DFT-HSE06 run on ZrRu2Ge2 in I4/mmm finished: formation energy = -0.62 eV per atom